Calculated properties

[r²SCAN + transition-state theory with r²SCAN vibrations] Al8Mo3 [C2/m], Mo-rich by 0.2 at.%, β = 101° (remark: this method missed its lab check on diffusion in compounds; a lower path may exist): local Arrhenius slope at 300 °C, as an activation energy, of the net-transport (not tracer) diffusivity of Mo in the b direction = 2.14 eV, base-10 logarithm of the net-transport diffusion coefficient of molybdenum along [010], as distinct from its tracer value, in cm²/s at 100 °C = -34.7, base-10 logarithm of the net-transport diffusion coefficient of molybdenum along [010], as distinct from its tracer value, in cm²/s at 300 °C = -24.6, base-10 logarithm of the net-transport diffusion coefficient of molybdenum along [010], as distinct from its tracer value, in cm²/s at 400 °C = -21.8, Arrhenius prefactor for net Mo transport diffusivity (not tracer diffusivity) along b = 2e-06 cm²/s, activation volume of the non-tracer, net-transport diffusivity of Mo in the [010] direction = 0.62 atomic volumes
[RPBE + transition-state theory with r²SCAN vibrations] Mo3Al [Pm-3n], stoichiometric crystal (remark: the same calculation in r2SCAN missed its lab check on diffusion in compounds; a lower path may exist): E_a of the net-transport (non-tracer) diffusivity of Mo at 300 °C = 4.38 eV, log₁₀ of the Mo diffusivity for net mass transport (not the tracer diffusivity) in cm²/s at 100 °C = -60.0, log₁₀ of the Mo diffusivity for net mass transport (not the tracer diffusivity) in cm²/s at 300 °C = -39.3, log₁₀ of the Mo diffusivity for net mass transport (not the tracer diffusivity) in cm²/s at 400 °C = -33.6